crystal	space group	case	method	remark	surface energy σ [J m⁻²]
Mg5Pd(110) surface	P4/mmm, no. 123	t_film = 9.1 Å	HSE	doubtful: it includes the strain energy of another functional's geometry	0.84
YbNi2Si2	I4/mmm	(100) surface, 5.8 Å film	GGA-PBEsol	-	1.86